Relaxed structures from a DFT study of these cases:
- a Si dangling bond (backed by two Si and one Ge, a centre of the Pb family) with added S near the interface of SiO2 on Si0.75Ge0.25(001) strained to Si
- a Si dangling bond (backed by two Si and one Ge, a centre of the Pb family) near the interface of SiO2 on Si0.75Ge0.25(001) strained to Si

They can include metastable forms and reference structures, such as a clean host or a free molecule. Learned potentials proposed many of the starting structures, and made any amorphous part.

A periodic cell (Ge20H5O69SSi113, charge +2, net moment 1 μB), relaxed in r2SCAN:
208
Lattice="10.8886 0 0 0 10.8886 0 0.5327 0.1803 30.2467" pbc="T T T"
O 8.338 2.71 0.249
O 2.817 8.203 0.157
Si 4.405 4.117 0.597
Si 1.657 7.106 0.564
Si 3.941 9.326 0.603
Si 1.278 1.27 0.671
Si 7.254 1.567 0.729
Si 7.448 7.37 0.725
Si 9.137 9.103 0.705
Si 9.458 3.783 0.809
Si 2.82 5.418 1.834
Si 5.587 8.201 1.925
Si 2.827 0.045 1.956
Si 5.679 2.771 2.035
Si 8.321 5.526 1.952
Si 0.09 8.21 1.95
Si 8.298 10.847 2.08
Si 0.068 2.611 2.158
Si 4.206 6.78 3.23
Si 4.218 1.405 3.299
Si 1.509 4.075 3.295
Si 1.472 9.556 3.312
Si 6.999 4.15 3.366
Si 9.702 6.809 3.352
Si 6.858 9.55 3.383
Si 9.62 1.286 3.482
Si 2.872 8.172 4.649
Si 2.879 2.76 4.705
Ge 0.145 5.414 4.747
Ge 5.539 5.455 4.732
Si 8.3 8.187 4.707
Si 8.312 2.759 4.771
Ge 0.126 10.822 4.829
Ge 5.513 10.914 4.775
Ge 1.52 1.393 6.13
Si 4.199 4.082 6.132
Ge 1.538 6.83 6.113
Ge 6.947 6.838 6.13
Si 4.163 9.502 6.117
Ge 6.934 1.405 6.156
Si 9.669 4.062 6.156
Si 9.617 9.48 6.173
Si 5.553 2.76 7.548
Si 2.875 5.445 7.542
Si 8.31 5.429 7.521
Si 5.545 8.195 7.53
Si 11.013 8.153 7.533
Si 2.85 10.869 7.529
Si 8.296 10.887 7.548
Si 11.017 2.727 7.558
Si 4.189 1.378 8.854
Si 9.641 1.371 8.909
Si 1.521 4.066 8.883
Si 6.956 4.083 8.89
Si 4.209 6.828 8.902
Si 9.657 6.791 8.871
Si 1.486 9.513 8.879
Si 6.922 9.532 8.886
Si 8.301 8.159 10.229
Si 2.885 2.729 10.277
Si 8.3 2.745 10.306
Ge 5.58 5.438 10.301
Ge 11.011 5.405 10.28
Si 2.853 8.197 10.289
Ge 5.529 10.911 10.276
Ge 11.003 10.861 10.302
Si 9.604 9.475 11.645
Ge 1.539 1.365 11.683
Ge 6.887 1.417 11.706
Si 4.226 4.054 11.684
Si 9.662 4.062 11.704
Ge 1.518 6.79 11.679
Ge 6.984 6.83 11.7
Si 4.172 9.566 11.682
Si 10.945 8.112 13.029
Si 5.563 8.235 13.015
Si 8.225 10.822 12.995
Si 11.041 2.711 13.067
Si 2.915 5.412 13.069
Si 8.341 5.43 13.112
Si 5.533 2.776 13.186
Si 2.867 10.9 13.155
Si 9.606 1.279 14.258
Si 1.439 9.43 14.339
Si 1.56 4.05 14.412
Si 4.274 6.859 14.356
Si 6.881 9.536 14.441
Si 6.983 4.128 14.51
Si 9.654 6.802 14.506
Si 4.175 1.415 14.585
Si 10.913 10.759 15.613
Si 8.384 2.651 15.718
Si 2.822 8.115 15.7
Ge 11.104 5.416 15.823
Si 8.287 8.237 15.817
Ge 5.77 5.731 15.851
Ge 5.597 10.93 15.944
Si 3.013 2.973 15.98
O 1.052 0.959 16.274
Si 10.066 3.649 16.992
Si 4.213 4.596 17.109
Si 3.949 9.596 17.075
Si 9.439 9.767 17.128
Si 7.316 1.178 17.191
Si 1.821 6.568 17.155
Si 0.784 2.031 17.468
O 2.287 2.664 17.468
Ge 6.96 7.165 17.487
O 3.041 5.605 17.666
O 8.378 10.91 17.661
H 9.617 4.043 18.336
O 5.034 3.973 18.357
O 10.003 8.969 18.432
O 6.828 2.025 18.487
O 1.085 7.173 18.459
S 2.828 10.291 18.619
O 11.115 1.224 18.749
Si 5.386 8.576 18.668
Si 6.327 3.419 19.146
O 7.547 4.498 19.159
O 9.575 6.445 19.21
Si 10.641 7.685 19.203
Si 8.011 6.039 19.424
O 6.001 9.86 19.473
O 4.809 7.52 19.77
Si 10.89 1.267 20.356
O 5.847 3.15 20.641
O 9.306 1.21 20.735
O 11.05 8.163 20.685
O 0.666 2.644 20.837
O 4.671 0.825 21.026
O 7.722 6.361 20.989
Si 5.643 10.436 20.97
O 0.683 10.821 20.981
O 3.252 2.997 21.237
Si 4.557 7.687 21.381
Si 4.707 2.375 21.487
O 1.577 4.994 21.607
Si 10.939 9.475 21.631
O 7.036 10.901 21.611
O 3.029 7.282 21.694
Si 1.766 3.373 21.765
O 4.913 9.222 21.763
Si 8.591 0.276 21.867
O 9.356 9.738 21.883
O 5.508 6.702 22.228
Si 7.003 6.137 22.436
Si 2.318 6.093 22.533
O 6.989 4.577 22.883
O 5.193 2.562 23.021
O 0.797 9.201 23.027
O 8.742 1 23.295
O 1.475 2.841 23.26
O 3.462 5.267 23.329
O 1.336 6.716 23.647
O 7.704 6.999 23.61
Si 6.199 3.529 23.849
H 1.944 3.227 24.006
Si 0.669 8.084 24.183
O 10.024 7.771 24.494
Si 8.076 1.23 24.738
O 7.195 2.588 24.702
O 5.336 4.408 24.903
Si 3.905 5.144 24.867
Si 8.588 7.243 24.939
O 7.172 10.818 25.139
O 2.742 4.212 25.521
O 1.368 8.617 25.523
O 4.006 6.595 25.561
O 8.725 5.831 25.744
O 9.293 1.44 25.784
O 7.96 8.382 25.916
O 5.435 8.837 25.929
Si 6.877 9.566 26.131
H 2.818 10.628 26.071
O 0.745 2.699 26.373
Si 4.53 7.683 26.637
Si 2.149 9.461 26.653
Si 2.022 3.58 26.815
Si 10.147 2.254 26.872
O 9.362 3.633 27.235
Si 8.962 5.208 27.214
O 3.258 8.442 27.299
O 3.098 2.634 27.566
O 5.276 4.171 27.647
O 6.917 10.19 27.64
O 1.618 4.801 27.791
O 5.39 6.856 27.753
O 1.099 9.982 27.783
O 10.164 6.058 27.935
O 5.363 1.468 27.96
O 10.358 1.226 28.124
O 7.596 5.377 28.059
Si 4.552 2.837 28.226
Si 6.011 5.468 28.305
Si 6.15 0.251 28.689
Si 0.576 5.553 28.755
Si 11.017 10.785 28.782
O 9.899 9.758 29.386
O 1.383 6.755 29.488
H 7.692 7.315 29.541
O 5.101 10.224 29.53
O 7.22 0.949 29.683
O 4.401 3.127 29.826
O 10.935 4.485 29.848
H 2.328 2.38 29.914
O 5.757 5.385 29.923
O 0.929 0.323 30.13

A periodic cell (Ge20H5O69SSi113, charge +3), relaxed in r2SCAN:
208
Lattice="10.8886 0 0 0 10.8886 0 0.5327 0.1803 30.2467" pbc="T T T"
O 8.34 2.706 0.242
O 2.817 8.204 0.162
Si 4.403 4.104 0.597
Si 1.662 7.102 0.556
Si 3.946 9.325 0.592
Si 1.286 1.243 0.657
Si 7.258 1.56 0.711
Si 7.442 7.357 0.703
Si 9.132 9.088 0.686
Si 9.466 3.773 0.798
Si 2.816 5.409 1.833
Si 8.317 5.518 1.937
Si 0.083 8.204 1.945
Si 5.587 8.191 1.913
Si 2.835 0.04 1.955
Si 5.679 2.757 2.034
Si 0.072 2.59 2.145
Si 8.298 10.835 2.069
Si 4.198 6.777 3.214
Si 4.215 1.4 3.295
Si 1.498 4.067 3.281
Si 6.993 4.147 3.349
Si 9.69 6.804 3.339
Si 1.465 9.554 3.294
Si 6.85 9.544 3.367
Si 9.612 1.282 3.464
Si 2.86 8.166 4.637
Si 2.867 2.755 4.696
Ge 0.132 5.405 4.732
Ge 5.527 5.452 4.72
Si 8.286 8.182 4.696
Si 8.301 2.753 4.76
Ge 0.116 10.815 4.818
Ge 5.506 10.905 4.766
Ge 1.501 1.392 6.115
Ge 6.919 1.405 6.139
Si 4.181 4.084 6.116
Si 9.652 4.061 6.141
Ge 1.519 6.828 6.092
Ge 6.926 6.84 6.115
Si 4.146 9.498 6.1
Si 9.597 9.481 6.155
Si 10.995 2.723 7.541
Si 5.534 2.759 7.527
Si 2.851 5.444 7.524
Si 8.287 5.428 7.5
Si 5.52 8.191 7.516
Si 10.992 8.15 7.51
Si 2.832 10.864 7.508
Si 8.276 10.888 7.532
Si 4.166 1.378 8.828
Si 9.626 6.796 8.845
Si 9.614 1.375 8.893
Si 1.492 4.07 8.863
Si 6.929 4.088 8.866
Si 4.175 6.83 8.887
Si 1.46 9.512 8.853
Si 6.894 9.537 8.864
Si 2.857 2.724 10.239
Ge 10.971 5.406 10.248
Si 8.268 8.162 10.199
Si 8.271 2.757 10.28
Ge 5.549 5.437 10.275
Si 2.813 8.196 10.267
Ge 5.504 10.918 10.251
Ge 10.976 10.857 10.271
Ge 1.499 1.376 11.647
Si 9.573 9.475 11.612
Si 4.135 9.574 11.646
Ge 6.862 1.432 11.68
Si 4.192 4.044 11.65
Si 9.62 4.08 11.685
Ge 1.463 6.791 11.653
Ge 6.946 6.838 11.668
Si 8.219 10.848 12.948
Si 11.004 2.723 13.022
Si 2.858 5.391 13.007
Si 10.876 8.096 13.006
Si 5.52 8.245 12.968
Si 8.291 5.448 13.088
Si 2.826 10.909 13.101
Si 5.506 2.786 13.159
Si 9.584 1.308 14.239
Si 4.221 6.833 14.268
Si 1.37 9.457 14.267
Si 1.508 4.051 14.381
Si 6.866 9.557 14.361
Si 4.115 1.429 14.54
Si 6.936 4.157 14.498
Si 9.573 6.813 14.518
Si 2.721 8.059 15.579
Si 10.871 10.767 15.583
Si 8.357 2.687 15.684
Ge 11.038 5.398 15.792
Ge 5.673 5.747 15.82
Si 8.191 8.278 15.816
Ge 5.629 0.098 15.859
Si 2.967 2.98 15.941
O 1.067 0.86 16.326
Si 4.059 9.489 16.768
Si 10.05 3.618 16.998
Si 4.132 4.609 17.089
Si 1.735 6.561 17.118
Si 9.376 9.804 17.095
Si 7.301 1.24 17.173
O 2.278 2.63 17.439
Ge 6.725 7.299 17.448
Si 0.78 1.988 17.468
O 8.347 10.968 17.647
O 2.967 5.629 17.65
O 4.925 3.972 18.347
H 9.595 4.019 18.344
O 6.781 2.088 18.449
O 0.97 7.181 18.394
O 9.98 9.05 18.403
S 3.308 9.611 18.707
O 11.16 1.206 18.777
O 7.434 4.609 19.032
Si 5.269 8.657 18.95
Si 6.26 3.478 19.106
O 9.406 6.547 19.105
Si 10.542 7.722 19.152
Si 7.86 6.134 19.407
O 6.131 9.86 19.629
O 5.013 7.462 20.021
Si 10.934 1.263 20.385
O 5.86 3.213 20.624
O 10.986 8.148 20.637
O 9.352 1.239 20.782
O 0.723 2.638 20.852
O 4.709 0.863 21.025
O 7.647 6.359 20.991
O 0.699 10.782 20.972
Si 5.71 10.495 21.095
O 3.289 3.026 21.248
Si 4.746 2.417 21.493
O 1.623 5.02 21.631
Si 4.658 7.718 21.608
Si 10.915 9.446 21.612
O 7.065 0.14 21.75
Si 1.803 3.394 21.785
O 3.115 7.312 21.822
Si 8.646 0.317 21.929
O 4.963 9.289 21.893
O 9.34 9.744 21.87
Si 7.093 6.155 22.516
O 5.608 6.798 22.518
Si 2.365 6.091 22.592
O 7.055 4.592 22.936
O 5.251 2.588 23.018
O 0.773 9.137 22.991
O 1.51 2.855 23.273
O 8.874 0.991 23.368
O 3.508 5.236 23.356
O 7.972 6.992 23.576
O 1.378 6.702 23.707
Si 6.254 3.529 23.877
H 1.975 3.233 24.027
Si 0.757 8.102 24.225
O 7.242 2.563 24.709
O 10.164 7.802 24.737
Si 8.122 1.207 24.776
O 5.383 4.391 24.937
Si 3.946 5.116 24.899
Si 8.697 7.239 25
O 7.202 10.791 25.126
O 1.582 8.75 25.432
O 2.777 4.177 25.533
O 4.023 6.566 25.596
O 8.751 5.807 25.776
O 9.293 1.404 25.871
O 7.966 8.355 25.924
O 5.448 8.818 25.916
Si 6.89 9.546 26.123
H 2.958 10.709 26.252
O 0.758 2.683 26.371
Si 4.558 7.668 26.653
Si 2.247 9.505 26.689
Si 2.032 3.563 26.82
Si 10.175 2.24 26.914
Si 8.978 5.187 27.247
O 9.395 3.619 27.279
O 3.301 8.431 27.339
O 3.095 2.618 27.588
O 6.918 10.18 27.629
O 5.266 4.17 27.66
O 1.619 4.796 27.778
O 5.433 6.853 27.765
O 1.109 9.948 27.768
O 5.373 1.467 27.953
O 10.164 6.057 27.969
O 7.606 5.337 28.085
O 10.419 1.23 28.174
Si 4.553 2.828 28.232
Si 6.023 5.454 28.317
Si 6.154 0.244 28.674
Si 0.591 5.545 28.756
Si 11.048 10.755 28.786
O 9.908 9.74 29.373
O 1.402 6.749 29.48
H 7.681 7.31 29.52
O 5.103 10.224 29.521
O 7.229 0.938 29.67
O 4.401 3.109 29.835
H 2.313 2.348 29.884
O 10.965 4.475 29.857
O 5.759 5.374 29.935
O 0.967 0.253 30.145

A periodic cell (Ge20H5O69SSi113, charge +1, net moment 2 μB), relaxed in r2SCAN:
208
Lattice="10.8886 0 0 0 10.8886 0 0.5327 0.1803 30.2467" pbc="T T T"
O 8.336 2.711 0.247
O 2.819 8.201 0.154
Si 4.408 4.117 0.614
Si 1.66 7.104 0.578
Si 3.941 9.323 0.615
Si 1.283 1.275 0.688
Si 7.254 1.567 0.743
Si 7.454 7.374 0.739
Si 9.143 9.104 0.722
Si 9.454 3.782 0.82
Si 2.82 5.417 1.838
Si 5.587 8.203 1.931
Si 2.829 0.043 1.962
Si 5.684 2.771 2.042
Si 8.324 5.526 1.957
Si 0.095 8.207 1.956
Si 8.298 10.849 2.084
Si 0.061 2.61 2.166
Si 4.209 6.778 3.241
Si 4.22 1.405 3.31
Si 1.509 4.074 3.304
Si 1.473 9.555 3.325
Si 7.002 4.151 3.378
Si 9.704 6.808 3.361
Si 6.858 9.551 3.392
Si 9.62 1.282 3.497
Si 2.875 8.172 4.648
Si 2.881 2.761 4.706
Ge 5.539 5.452 4.736
Si 8.302 8.188 4.706
Si 8.315 2.758 4.773
Ge 0.146 5.413 4.751
Ge 0.128 10.822 4.833
Ge 5.514 10.913 4.779
Ge 1.522 1.395 6.138
Si 4.198 4.08 6.141
Ge 1.541 6.832 6.118
Ge 6.949 6.839 6.135
Si 4.162 9.5 6.125
Ge 6.936 1.408 6.163
Si 9.669 4.061 6.164
Si 9.616 9.479 6.179
Si 5.553 2.758 7.547
Si 2.875 5.445 7.54
Si 8.31 5.429 7.519
Si 5.547 8.194 7.527
Si 11.012 8.153 7.53
Si 2.85 10.87 7.527
Si 8.297 10.887 7.546
Si 11.018 2.727 7.556
Si 4.19 1.377 8.859
Si 9.642 1.371 8.911
Si 1.52 4.068 8.887
Si 6.956 4.083 8.892
Si 4.21 6.829 8.904
Si 9.658 6.79 8.873
Si 1.484 9.513 8.88
Si 6.922 9.533 8.888
Si 8.302 8.16 10.222
Si 2.885 2.73 10.27
Si 8.301 2.745 10.298
Ge 5.58 5.437 10.294
Ge 11.01 5.405 10.275
Si 2.854 8.198 10.28
Ge 5.529 10.909 10.271
Ge 11.002 10.861 10.297
Si 9.603 9.474 11.643
Ge 1.539 1.366 11.682
Ge 6.889 1.416 11.704
Si 4.224 4.055 11.683
Si 9.661 4.062 11.703
Ge 1.518 6.792 11.675
Ge 6.984 6.831 11.695
Si 4.171 9.566 11.682
Si 10.946 8.113 13.018
Si 5.562 8.235 13.003
Si 8.225 10.822 12.988
Si 11.041 2.712 13.055
Si 2.915 5.415 13.059
Si 8.341 5.431 13.102
Si 2.867 10.901 13.146
Si 5.533 2.776 13.175
Si 9.608 1.279 14.253
Si 1.437 9.431 14.334
Si 1.559 4.052 14.405
Si 4.276 6.862 14.351
Si 6.878 9.534 14.434
Si 6.981 4.128 14.502
Si 9.653 6.805 14.497
Si 4.177 1.416 14.582
Si 10.911 10.759 15.604
Si 8.38 2.651 15.704
Si 2.822 8.119 15.691
Ge 11.102 5.419 15.809
Ge 5.771 5.73 15.839
Si 8.286 8.235 15.804
Ge 5.593 10.926 15.934
Si 3.012 2.975 15.966
O 1.052 0.948 16.283
Si 10.064 3.649 16.975
Si 4.212 4.596 17.093
Si 1.82 6.568 17.139
Si 3.949 9.591 17.079
Si 9.434 9.766 17.113
Si 7.313 1.176 17.175
Si 0.782 2.036 17.458
O 2.285 2.668 17.459
Ge 6.961 7.165 17.48
O 3.039 5.606 17.658
O 8.378 10.91 17.655
O 5.03 3.976 18.349
H 9.615 4.042 18.321
O 1.087 7.173 18.448
O 9.997 8.967 18.423
O 6.826 2.023 18.477
S 2.818 10.315 18.606
Si 5.389 8.569 18.652
O 11.113 1.246 18.753
Si 6.324 3.417 19.132
O 7.545 4.495 19.163
O 9.579 6.441 19.212
Si 10.641 7.684 19.188
Si 8.01 6.04 19.411
O 6 9.853 19.472
O 4.809 7.519 19.766
Si 10.884 1.272 20.354
O 5.841 3.145 20.629
O 9.3 1.211 20.735
O 11.052 8.163 20.672
O 0.655 2.643 20.861
O 4.667 0.82 21.027
O 7.725 6.359 20.983
Si 5.64 10.43 20.962
O 0.675 10.823 20.978
O 3.248 2.991 21.239
Si 4.559 7.684 21.373
Si 4.706 2.371 21.478
O 1.577 4.991 21.616
Si 10.934 9.473 21.618
O 7.03 10.9 21.611
O 3.033 7.278 21.694
Si 1.765 3.371 21.775
O 4.913 9.218 21.762
Si 8.586 0.271 21.861
O 9.351 9.732 21.87
O 5.51 6.7 22.224
Si 7.006 6.136 22.427
Si 2.32 6.093 22.536
O 6.99 4.575 22.877
O 5.193 2.562 23.013
O 0.791 9.201 23.017
O 8.743 0.986 23.295
O 1.486 2.843 23.274
O 3.463 5.267 23.335
O 1.338 6.72 23.647
O 7.704 6.994 23.608
Si 6.199 3.527 23.841
H 1.956 3.234 24.018
Si 0.667 8.088 24.178
O 10.021 7.773 24.489
Si 8.079 1.226 24.737
O 7.198 2.583 24.691
O 5.338 4.402 24.9
Si 3.908 5.141 24.872
Si 8.588 7.242 24.939
O 7.173 10.817 25.145
O 2.744 4.212 25.528
O 1.366 8.627 25.515
O 4.014 6.593 25.562
O 8.731 5.833 25.745
O 9.299 1.445 25.777
O 7.958 8.382 25.913
O 5.434 8.837 25.938
Si 6.877 9.567 26.141
H 2.823 10.625 26.075
O 0.749 2.7 26.379
Si 4.531 7.68 26.644
Si 2.146 9.461 26.655
Si 2.026 3.58 26.826
Si 10.149 2.254 26.875
O 9.359 3.632 27.228
Si 8.965 5.209 27.218
O 3.251 8.435 27.295
O 3.103 2.635 27.571
O 5.279 4.17 27.648
O 6.918 10.192 27.646
O 1.62 4.803 27.797
O 5.389 6.853 27.758
O 1.093 9.983 27.776
O 10.169 6.055 27.935
O 5.365 1.465 27.963
O 10.354 1.221 28.121
O 7.595 5.38 28.055
Si 4.557 2.836 28.236
Si 6.013 5.466 28.315
Si 6.15 0.25 28.703
Si 0.578 5.551 28.768
Si 11.019 10.786 28.79
O 9.906 9.76 29.397
O 1.383 6.753 29.497
O 5.101 10.219 29.533
H 7.7 7.321 29.553
O 7.22 0.951 29.689
O 4.41 3.128 29.831
O 10.93 4.477 29.847
H 2.337 2.393 29.94
O 5.761 5.381 29.928
O 0.945 0.335 30.119

A periodic cell (Ge20H5O69SSi113, charge -1), relaxed in r2SCAN:
208
Lattice="10.8886 0 0 0 10.8886 0 0.5327 0.1803 30.2467" pbc="T T T"
O 2.82 8.205 0.142
O 8.331 2.715 0.239
Si 4.41 4.122 0.629
Si 1.662 7.109 0.589
Si 3.943 9.326 0.621
Si 1.286 1.294 0.704
Si 9.15 9.113 0.74
Si 7.255 1.571 0.757
Si 9.443 3.788 0.831
Si 7.457 7.389 0.753
Si 2.817 5.421 1.838
Si 5.585 8.212 1.938
Si 2.831 0.049 1.959
Si 5.686 2.776 2.046
Si 8.323 5.534 1.962
Si 0.101 8.21 1.959
Si 8.296 10.858 2.091
Si 0.048 2.618 2.173
Si 4.217 1.412 3.319
Si 1.503 4.08 3.315
Si 4.206 6.784 3.255
Si 1.473 9.563 3.335
Si 7 4.16 3.392
Si 9.702 6.816 3.37
Si 6.855 9.561 3.405
Si 9.616 1.288 3.517
Si 2.87 8.181 4.649
Si 2.878 2.768 4.707
Ge 5.534 5.456 4.742
Si 8.299 8.196 4.708
Ge 5.509 0.033 4.787
Si 8.31 2.766 4.777
Ge 0.141 5.423 4.757
Ge 0.128 10.829 4.838
Ge 1.535 6.847 6.129
Ge 6.946 6.849 6.145
Si 4.153 9.509 6.138
Ge 1.524 1.402 6.151
Ge 6.928 1.422 6.177
Si 4.19 4.087 6.155
Si 9.66 4.072 6.175
Si 9.61 9.488 6.19
Si 11.011 2.735 7.547
Si 8.302 5.439 7.525
Si 2.866 5.455 7.54
Si 5.542 8.203 7.525
Si 11.002 8.166 7.535
Si 2.848 10.88 7.539
Si 8.291 10.897 7.546
Si 5.546 2.769 7.554
Si 4.186 1.392 8.881
Si 9.636 1.387 8.913
Si 1.503 4.075 8.887
Si 6.945 4.095 8.908
Si 4.202 6.84 8.909
Si 9.649 6.804 8.887
Si 1.473 9.525 8.897
Si 6.909 9.546 8.895
Si 8.288 8.178 10.224
Si 2.867 2.748 10.27
Si 8.301 2.758 10.3
Ge 10.995 5.405 10.272
Ge 5.564 5.451 10.299
Si 2.845 8.201 10.281
Ge 5.532 10.924 10.284
Ge 10.988 10.882 10.298
Si 9.591 9.491 11.645
Ge 1.519 1.391 11.698
Ge 6.914 1.417 11.723
Si 4.204 4.071 11.691
Si 9.648 4.077 11.722
Ge 1.52 6.773 11.676
Ge 6.974 6.842 11.704
Si 4.157 9.579 11.684
Si 10.925 8.095 12.968
Si 5.551 8.255 12.998
Si 8.266 10.85 13.036
Si 11.031 2.744 13.08
Si 5.532 2.79 13.142
Si 2.89 5.401 13.101
Si 8.318 5.444 13.116
Si 2.841 10.906 13.14
Si 9.616 1.354 14.333
Si 1.375 9.422 14.289
Si 4.248 6.905 14.358
Si 6.86 9.554 14.441
Si 4.171 1.445 14.542
Si 1.505 4.063 14.491
Si 6.945 4.131 14.506
Si 9.65 6.832 14.49
Si 10.909 10.765 15.608
Si 2.77 8.162 15.69
Si 8.399 2.753 15.752
Ge 5.738 5.744 15.819
Si 8.275 8.245 15.786
Ge 10.994 5.401 15.861
Ge 5.559 10.965 15.921
Si 2.998 2.938 15.973
O 1.305 0.617 16.316
Si 10.257 3.443 16.953
Si 7.313 1.211 17.141
Si 4.182 4.602 17.072
Si 1.776 6.559 17.097
Si 3.994 9.554 17.102
Si 9.407 9.781 17.102
O 2.554 2.377 17.505
Ge 7.001 7.119 17.466
O 2.99 5.59 17.643
O 8.35 10.923 17.65
Si 1.68 1.051 17.813
H 9.776 3.864 18.304
O 5.044 4.034 18.34
O 1.113 7.234 18.427
O 9.976 8.982 18.428
O 6.772 2.005 18.469
Si 5.427 8.505 18.573
S 2.809 10.395 18.702
O 0.373 1.196 18.77
Si 6.324 3.423 19.103
O 7.587 4.445 19.173
O 9.631 6.426 19.222
Si 10.652 7.696 19.165
Si 8.06 5.997 19.36
O 5.992 9.81 19.434
O 4.798 7.5 19.729
Si 10.92 1.244 20.35
O 5.823 3.16 20.608
O 9.324 1.153 20.672
O 11.077 8.173 20.658
O 0.633 2.623 20.907
O 7.759 6.33 20.948
Si 5.659 10.392 20.912
O 4.708 0.8 21.016
O 0.708 10.825 21.047
O 3.238 2.927 21.243
Si 4.579 7.663 21.326
Si 4.723 2.352 21.457
O 1.607 4.966 21.614
Si 10.961 9.454 21.631
O 7.057 10.847 21.566
O 3.054 7.26 21.69
O 4.928 9.195 21.738
Si 8.604 0.243 21.818
Si 1.769 3.346 21.784
O 9.379 9.714 21.897
O 5.53 6.678 22.183
Si 7.029 6.119 22.378
Si 2.351 6.072 22.526
O 7.008 4.563 22.859
O 5.21 2.551 22.996
O 0.813 9.16 23.031
O 8.737 0.998 23.239
O 1.503 2.85 23.3
O 3.494 5.248 23.329
O 1.367 6.683 23.649
O 7.711 6.975 23.582
Si 6.216 3.518 23.819
H 1.981 3.257 24.029
Si 0.682 8.042 24.181
O 10.035 7.718 24.477
Si 8.105 1.226 24.698
O 7.216 2.578 24.674
O 5.36 4.384 24.892
Si 3.938 5.137 24.867
Si 8.586 7.22 24.916
O 7.211 10.816 25.129
O 2.764 4.231 25.541
O 4.057 6.596 25.541
O 1.361 8.576 25.532
O 9.344 1.452 25.717
O 8.708 5.818 25.739
O 7.974 8.379 25.884
O 5.456 8.846 25.936
H 2.81 10.59 26.049
Si 6.903 9.572 26.132
O 0.771 2.71 26.378
Si 4.56 7.678 26.636
Si 2.146 9.431 26.655
Si 10.167 2.247 26.849
Si 2.048 3.587 26.836
O 9.361 3.616 27.201
Si 8.973 5.196 27.21
O 3.271 8.419 27.283
O 3.129 2.632 27.561
O 5.302 4.165 27.644
O 6.941 10.2 27.634
O 5.42 6.847 27.742
O 1.643 4.796 27.818
O 1.102 9.963 27.775
O 10.194 6.039 27.898
O 5.38 1.458 27.961
O 10.356 1.196 28.076
O 7.617 5.367 28.066
Si 4.579 2.833 28.241
Si 6.031 5.459 28.323
Si 6.166 0.244 28.708
Si 0.584 5.549 28.776
Si 11.029 10.782 28.788
O 9.92 9.767 29.404
O 1.379 6.758 29.497
O 5.115 10.204 29.522
H 7.705 7.341 29.564
O 7.23 0.949 29.691
O 4.427 3.131 29.828
O 10.91 4.479 29.839
O 5.763 5.383 29.926
H 2.344 2.43 29.972
O 0.969 0.368 30.086
